DFT results

Ca4In2N (I41/amd) by DFT-r2SCAN → median phonon energy weighted by contribution to the resistivity at 77 K 10 meV
η-Mo₄Ni₂C by DFT-r2SCAN → median phonon energy weighted by contribution to the resistivity at 77 K 17 meV
SrAg₂ (Imma, No. 74) by DFT-r2SCAN → median phonon energy weighted by contribution to the resistivity at 77 K 8.2 meV
ZrCu₂Zn₃ (P6/mmm, No. 191) by DFT-r2SCAN → median phonon energy weighted by contribution to the resistivity at 77 K 8.8 meV
TiNb₄Mn₅ (P4/mmm, No. 123) by DFT-r2SCAN → median phonon energy weighted by contribution to the resistivity at 77 K 19 meV
YNi₄In (F4̄3m, No. 216) by DFT-r2SCAN → median phonon energy weighted by contribution to the resistivity at 77 K 16 meV
Fe2P-type palladium silicide by DFT-r2SCAN → median phonon energy weighted by contribution to the resistivity at 77 K 5.9 meV
AuGa₂ (Fm3̄m, No. 225) by DFT-r2SCAN → median phonon energy weighted by contribution to the resistivity at 77 K 6.8 meV
Sc₃Ir₂PdSn₃ (P6̄2m, No. 189) by DFT-r2SCAN → median phonon energy weighted by contribution to the resistivity at 77 K 8.5 meV
Cu₃Ag (Pmma, No. 51) by DFT-r2SCAN → median phonon energy weighted by contribution to the resistivity at 77 K 13 meV
Ti₂AlN (R3m, No. 160) by DFT-r2SCAN → median phonon energy weighted by contribution to the resistivity at 77 K 29 meV
Ta₃Al₂C (P4₁32, No. 213) by DFT-r2SCAN → median phonon energy weighted by contribution to the resistivity at 77 K 15 meV
TiPdPtAu (I4̄m2, No. 119) by DFT-r2SCAN → median phonon energy weighted by contribution to the resistivity at 77 K 14 meV
LaIrIn₅ (P4/mmm, No. 123) by PBEsol + SOC → median phonon energy weighted by contribution to the resistivity at 77 K 10 meV
Ca₂Pt₃CuSi₄ (P4̄m2, No. 115) by PBEsol + SOC → median phonon energy weighted by contribution to the resistivity at 77 K 8.0 meV
LaZnSn (P6₃/mmc, No. 194) by DFT-r2SCAN → median phonon energy weighted by contribution to the resistivity at 77 K 12 meV
Ta₂Se (P4/nmm, No. 129) by DFT-r2SCAN → median phonon energy weighted by contribution to the resistivity at 77 K 10 meV
BaZnSi (P6₃/mmc, No. 194) by DFT-r2SCAN → median phonon energy weighted by contribution to the resistivity at 77 K 12 meV
ZrAgSn₂ (P4/nmm, No. 129) by DFT-r2SCAN → median phonon energy weighted by contribution to the resistivity at 77 K 13 meV
La₂PtAuAl₆ (P4mm, No. 99) by DFT-r2SCAN → median phonon energy weighted by contribution to the resistivity at 77 K 12 meV
Sc2Zn5Al (Amm2) by DFT-r2SCAN → median phonon energy weighted by contribution to the resistivity at 77 K 13 meV
MgTa₃Ru₄ (I4/mmm, No. 139) by DFT-r2SCAN → median phonon energy weighted by contribution to the resistivity at 77 K 16 meV
Nb₅Pd₄As₄ (I4/m, No. 87) by DFT-PBEsol → median phonon energy weighted by contribution to the resistivity at 77 K 12 meV
Sc₂SiTe (R3̄m, No. 166) by DFT-r2SCAN → median phonon energy weighted by contribution to the resistivity at 77 K 15 meV
fcc lithium by DFT-r2SCAN → median phonon energy weighted by contribution to the resistivity at 77 K 18 meV
Nb₃S₂ (I4/mmm, No. 139) by DFT-r2SCAN → median phonon energy weighted by contribution to the resistivity at 77 K 18 meV
NbNiAs (Pnma, No. 62) by DFT-r2SCAN → median phonon energy weighted by contribution to the resistivity at 77 K 15 meV
LaCuGe2 (Cmcm) by DFT-r2SCAN → median phonon energy weighted by contribution to the resistivity at 77 K 10 meV
Pd₆AlSe₂ (I4mm, No. 107) by DFT-r2SCAN → median phonon energy weighted by contribution to the resistivity at 77 K 7.3 meV
IrIn₂ (Fddd, No. 70) by PBEsol + SOC → median phonon energy weighted by contribution to the resistivity at 77 K 8.6 meV
LaRh₂Sn₂ (P4/nmm, No. 129) by DFT-r2SCAN → median phonon energy weighted by contribution to the resistivity at 77 K 8.0 meV
La₅Ru₃Al₂ (I2₁3, No. 199) by DFT-r2SCAN → median phonon energy weighted by contribution to the resistivity at 77 K 8.3 meV